Computed values

[r²SCAN+rVV10] rhombohedral Al1 Ga2 Lu1 S6 in R3: hole mass (harmonic mean over directions) = 1.180 m_e
[DFT-PBE] trigonal Al1 As2 Ga2 P1 in P3m1: hole mass (harmonic mean over directions) = 0.148 m_e, shear modulus (Hill average) = 43.22 GPa, Young's modulus (Hill average) = 106.9 GPa, elastic constant C11 = 132.5 GPa, elastic constant C12 = 39.10 GPa
[DFT (LDA)] trigonal Pb2 Sc2 Se5 in P-3m1 (remark: doubtful: the gap is so narrow that the bands may be inverted): hole mass (harmonic mean over directions) = 0.414 m_e
[DFT-PBEsol] rhombohedral Bi1 C2 Ta1 in R3m: hole mass (harmonic mean over directions) = 0.663 m_e
[DFT (LDA)] trigonal Be2 Mg1 Se6 Zn3 in P31m: hole mass (harmonic mean over directions) = 0.362 m_e
[DFT-PBEsol] monoclinic WO3 in P21/c, -1.6% biaxial strain in the (001) plane (remark: doubtful): hole mass (harmonic mean over directions) = 1.768 m_e
[DFT (LDA)] monoclinic Hf1 O7 Si1 Y2 in Cm, [001] axis strained uniaxially by +1% (remark: doubtful): hole mass (harmonic mean over directions) = 1.614 m_e
[LAK] KLiTa2O6 in Pmm2 (remark: doubtful): hole mass (harmonic mean over directions) = 1.706 m_e